Computed values

orthorhombic LuAlSi (Cmcm, no. 63), J ⟂ [1-10] within the (111) surface plane, single crystal, Fuchs-Sondheimer-type diffuse surfaces with p = 0 by r2SCAN + a Boltzmann size-effect model (remark: not checked against measurements; its bulk resistivity comes from a calculation that missed its lab check) -> 295 K resistivity of a square nanowire, 5 nm × 5 nm cross-section 45.3 uOhm cm, 295 K resistivity of a square nanowire, 10 nm × 10 nm cross-section 29.1 uOhm cm, 295 K resistivity of a square nanowire, 20 nm × 20 nm cross-section 20.9 uOhm cm
MoPt2-type WPt2, grain-boundary-free, perfectly rough surfaces (p = 0), orientationally averaged by r2SCAN with spin–orbit coupling + a Boltzmann size-effect model (remark: not checked against measurements; its bulk resistivity comes from a calculation that missed its lab check) -> 295 K resistivity of a square nanowire, 5 nm × 5 nm cross-section 59.8 uOhm cm, 295 K resistivity of a square nanowire, 10 nm × 10 nm cross-section 44.1 uOhm cm, 295 K resistivity of a square nanowire, 20 nm × 20 nm cross-section 36.3 uOhm cm, 295 K resistivity of a square nanowire, 50 nm × 50 nm cross-section 31.8 uOhm cm
orthorhombic YCoSi2 (Cmcm, no. 63), J ⟂ [001] within the (110) surface plane, single crystal, Fuchs-Sondheimer-type diffuse surfaces with p = 0 by r2SCAN + a Boltzmann size-effect model (remark: not checked against measurements; its bulk resistivity comes from a calculation that missed its lab check) -> 295 K resistivity of a square nanowire, 5 nm × 5 nm cross-section 152 uOhm cm, 295 K resistivity of a square nanowire, 10 nm × 10 nm cross-section 110 uOhm cm, 295 K resistivity of a square nanowire, 20 nm × 20 nm cross-section 89.3 uOhm cm